First-principles data

At the r2SCAN meta-GGA level, La₂Nb₂Ge₂N (I4/mmm) shows a principal component of the electric field gradient at the niobium site of -15.1 ×10²¹ V/m², an asymmetry parameter η of the Nb EFG tensor of 0.60, a Nb quadrupolar coupling constant CQ (absolute value) of 117 MHz, a highest Nb NQR frequency of 18.9 MHz, a principal component of the electric field gradient at the nitrogen site of 4.04 ×10²¹ V/m² and an asymmetry parameter η of the N EFG tensor of 0.00.
According to HSE06 hybrid DFT, CoCrF5 (Immm) has a largest sphere-integrated Co moment magnitude of 2.60 Bohr magnetons and a largest sphere-integrated Cr moment magnitude of 2.38 Bohr magnetons.
At the r2SCAN+U+rVV10 shifted to the HSE06 gap level, CsTl₂MoCl₈ (P2/m) shows a static refractive index n(0) of 3.06, an electronic contribution to the dielectric constant of 9.35, a refractive index at a wavelength of 589 nm of 1.83, a Δn (long-wavelength limit) of 1.550, a birefringence Δn at 589 nm of 0.766 and a direct-transition absorption onset at α = 1 × 10⁴ cm⁻¹ of 0.48 eV.
At the r2SCAN meta-GGA level, FePtAu₂ (P4mm) shows an unscreened plasma energy of the conduction electrons of 6.41 eV, a lowest unscreened intraband plasma energy over electric-field directions of 6.04 eV, a lowest plasmon energy ħω_pl of 23.20 eV, a localized surface plasmon resonance quality factor −ε1/ε2 at 633 nm of 0.43, a solar absorptivity of the opaque material of 32 % and a fraction of daylight transmitted by a 10-nm-thick film of 23 %.
At the r2SCAN+rVV10 level, KHoS₂ (R3̄m) shows a mean K Bader volume of 20.5 Å^3, a mean Ho Bader volume of 15.3 Å^3 and a mean S Bader volume of 32.3 Å^3.
According to r2SCAN+rVV10, C15H10ClFO (P-1) has a conduction-band effective mass at 10° from [11̄0] of 3.9 m0 and a conduction-band effective mass at 24° from [110] of 8.6 m0.
At the r2SCAN meta-GGA level, Pd₆SnSb₂ (P6̄2m) shows an avg. Bader charge (Pd) of -0.28 e, an avg. Bader charge (Sn) of 0.70 e and an avg. Bader charge (Sb) of 0.48 e.
According to r2SCAN+rVV10, ordered W₀.₇₅Mo₀.₂₅S₂ (P6̄m2) has a modulus of rigidity of 42.2 GPa, a modulus of elasticity of 103 GPa, a Poisson coefficient of 0.21, a calculated density of 6.91 g/cm^3, a bulk modulus of 40.9 GPa and a universal anisotropy index (5G_V/GR + KV/KR − 6) of 6.1.
According to r2SCAN meta-GGA, K₂Nb₃O₅Cl₇ (C2/c) has a density of states effective mass for electrons of 6.8 m0, an effective density of states in the conduction band at room temperature of 4.5e+20 cm⁻³, a spacing of the two lowest CBs of 0.00 eV, a hole effective mass of 4.5 m0, an effective hole mass for density of states calculations of 4.9 m0 and an effective DOS Nv (T = 300 K) of 2.7e+20 cm⁻³.
At the r2SCAN+rVV10 level, NaMgIn₂Cl₅ (Cmc2₁) shows an electron occupation of the 5s subshell per indium atom of 1.8, a centre of gravity of the occupied In 5s states with respect to the top of the valence band of -2.13 eV, an electron occupation of the 5p subshell per indium atom of 0.9, an electron occupation of the 3p subshell per chlorine atom of 5.6 and a centre of gravity of the occupied Cl 3p states with respect to the top of the valence band of -2.66 eV.
At the HSE06 hybrid DFT level, Au₃NbTe₂Se₂ (Cmm2) shows a theoretical direct band gap of 1.87 eV, a bandgap calculated with spin–orbit coupling (SOC) of 1.46 eV and a theoretical smallest direct gap including spin–orbit coupling (SOC) of 1.84 eV.
At the r2SCAN meta-GGA level, BaIn₅ (Cmmm) shows an enthalpy of formation of -0.28 eV atom⁻¹.